- the second transition state in the aqueous cleavage of the Ge-Ge bond of Ge(OH)3-GeH3 (a cluster model of germanium) by OH⁻, 3 further explicit waters, etchant at 1 mol/L, associative path; at this point: Ge-Ge breaks: B3LYP-D4/C-PCM Ge–Ge(leaving group) distance 3.388 Å, imag. freq. (abs. value) 66 cm⁻¹
- gaseous Mo(CO)2(NH3)⁻, doublet, anion of: amminedicarbonylmolybdenum: ωB97X-D3(BJ) ZPE 1.489 eV
- isolated neutral Ca–Ru diatomic system, lowest-lying state found, unrestricted orbitals: scalar-relativistic r2SCAN ⟨S²⟩ at 0.6 Å 0.00, ⟨S²⟩ at 0.7 Å 0.00, ⟨S²⟩ at 0.8 Å 0.00, ⟨S²⟩ at 0.9 Å 0.00, ⟨S²⟩ at 1 Å 0.00, ⟨S²⟩ at 1.1 Å 0.00
- the reaction OSiO* → SiO* + O* on Ni-terminated δ-Ni2Si(100) (axes b < a < c): r2SCAN+rVV10//rev-vdW-DF2 (remark: the same calculation in rev-vdW-DF2 missed its lab check) activation barrier relative to the adsorbed reactant 0.74 eV
- isolated neutral B–K diatomic system, lowest electronic state found, head-on collision, vs. center-of-mass energy: scalar-relativistic ωB97M-V (remark: not checked against measurements) r_min(E = 1000 eV) 0.2993 Å, r_min(E = 3000 eV) 0.1717 Å
- gaseous IrF(CO)3, name: tricarbonylfluoroiridium: binary-encounter-Bethe (BEB) theory on Hartree-Fock orbitals with an ωB97M-V threshold (remark: not checked against measurements; Hartree-Fock's electronic state may differ from DFT's) 70 eV total electron ionisation (EI) cross-section 13.1 Å², 100 eV total electron ionisation (EI) cross-section 13.5 Å², 200 eV total electron ionisation (EI) cross-section 11.8 Å², 500 eV total electron ionisation (EI) cross-section 7.45 Å², 1000 eV total electron ionisation (EI) cross-section 4.66 Å²
- bare TiN(100), reaction C6H18NSi2* + H2 → SiMe3(NHSiMe3) + H* at a full inhibitor layer of hexamethyldisilazane (bound by SiMe3(NHSiMe3) → Si2C6H18N* + ½ H2; 1.7 per nm²), 1.78 nm² cell, gas at 10 Pa: transition-state theory on r2SCAN+rVV10 (remark: this method missed its lab check on layers' densities and losses) log10 of the net turnover frequency in s⁻¹ at 150 °C, neglecting competing reactions -6.8, log10 of the net turnover frequency in s⁻¹ at 250 °C, neglecting competing reactions -3.3, log10 of the net turnover frequency in s⁻¹ at 350 °C, neglecting competing reactions -1.1, log10 of the net turnover frequency in s⁻¹ at 450 °C, neglecting competing reactions -0.3
- amorphous Al2O3 with 7.2 OH per nm², reaction AlMe3 → AlMe2* + Me* (AlMe3 = trimethylaluminium), 1.11 nm² cell, gas at 10 Pa: transition-state theory on optB88-vdW//r2SCAN+rVV10 (remark: r2SCAN+rVV10 missed its lab check on sticking probabilities; includes a surface proton's move; one patch of a glass that a learned potential made; other bonds change too; the slab has a lower form; with estimated vibrations) base-10 logarithm of the unimolecular rate constant from the adsorbed state in s⁻¹ at 250 °C 6.2
- surface reaction CH2C(O)CHCC(ads) → CH2CCHCC(ads) + O(ads) on ScSi(010) with mixed Sc/Si termination (c < a < b): harmonic transition-state theory on r2SCAN+rVV10//rev-vdW-DF2 (remark: the same calculation in rev-vdW-DF2 missed its lab check on barriers; the program warned about an electronic state) base-10 logarithm of the per-site reverse rate constant in s⁻¹ at 300 °C and unit coverages 0.9
- zinc-blende GaP (space group F-43m), Au on Ga's site, net spin 1 μB at charge -1 and 0 μB at charge -2: DD-r2SCAN (remark: such values missed their lab check) emission FWHM at 0 K for electron capture in charge state -1 0.13 eV, photoluminescence linewidth at 0 K for recombination of a valence-band hole with the defect in charge state -2 0.13 eV
- N_O in amorphous Ga-Zn oxide (Ga:Zn = 2:1), site: O, original bonds: O–Ga 1.86 Å, O–Ga 1.92 Å, O–Ga 2.02 Å: HISS (remark: a learned potential made the glass; not checked against measurements, and a related check on crystals missed; a single hole may be bound too weakly; one site in one model; includes a lasting rearrangement of the glass) (0/1+) defect level below the bottom of the conduction band 2.12 eV, (0/1+) defect level above the top of the valence band 1.58 eV
- amorphous InGaZnO4, O atom (of a hydroxyl; neighbours Ga at 1.89 Å (which has 4 O), Zn at 2.01 Å (5 O); H at 0.971 Å; 0.97 Å from the defect) at interstitial H (charge +1; as a hydroxyl; nearest metals Zn at 2.2 Å, Ga at 2.4 Å, In at 2.7 Å, Ga at 2.8 Å and In at 2.9 Å): HSE06 ΔSCF on r2SCAN geometries (remark: a learned potential made the glass; without the cell's charged background, about 0.2 eV higher per unit of positive charge) EB(O 1s) − ⟨EB(O 1s, defect-free film)⟩ 1.49 eV
- m-hafnium oxide, Ir at an interstitial site (Ir_i), charge -1, atom: O with 1 Ir at 2.00 Å and 3 Hf at 2.13 to 2.21 Å, 2.0 Å from the defect: HSE06 ΔSCF on r2SCAN geometries (remark: such values missed their lab check) O 1s XPS chemical shift vs. the equivalent site in the defect-free crystal 0.53 eV, O 1s core-level shift with respect to the site-averaged pristine bulk value 0.27 eV
- 4H-SiC (space group P63mc), interstitial B, 4H polytype, charge +3, C3v symmetry, atom: the defect's B, with 4 C and 6 Si as neighbours: r²SCAN largest principal self-force constant with all other atoms frozen 11.1 eV/Å², second-largest eigenvalue of the single-atom Hessian (all other atoms frozen) 11.0 eV/Å², lowest eigenvalue of the single-atom Hessian (all other atoms frozen) 10.8 eV/Å²
- Ru(0001) (clean surface), reaction [CH3S]* + HfCp(NMe2)3 → NMe2* + [CH3S]Hf(C5H5)(NMe2)2 (HfCp(NMe2)3 = (cyclopentadienyl)tris(dimethylamido)hafnium) at a full inhibitor layer of methanethiol (bound by MeSH → CH3S* + ½ H2; 6.3 per nm²), less one molecule per cell,, 1.57 nm² supercell: r2SCAN+rVV10 (remark: not checked against measurements; the separated products may be too high) reaction energy including product desorption, relative to the separated reactants 1.10 eV
- bare W(110) versus amorphous Si3N4 with 4.3 NH2 and 4.3 NH per nm², initial uptake of bis(ethylbenzene)molybdenum after the inhibitor bis(dimethylamino)dimethylsilane (100 Pa; a full layer wherever it stays), precursor at 10 Pa: transition-state theory on optB88-vdW//r2SCAN+rVV10 (no better than guessing on published processes) (remark: r2SCAN+rVV10 missed its lab check on sticking probabilities; first steps on ideal surfaces, not a film's selectivity; one patch of a glass that a learned potential made; the slab has a lower form; this approach missed its lab check on selectivity; uptake on Si3N4 is rough; uptake on W(110) is rough) log10 of the uptake rate ratio of W(110) to Si3N4 at 150 °C 5.2, log10 of the uptake rate ratio of W(110) to Si3N4 at 250 °C 4.2, log10 of the uptake rate ratio of W(110) to Si3N4 at 350 °C 3.5